Calculations on the vacancy left by removing a top Co atom (originally bonded to 5 F) and 2 F on CoF2(110) (1.25 nm² cell) with r2SCAN+rVV10 (remark: not checked against measurements) yield a change in energy once the other metal atoms can change sites of -0.54 eV.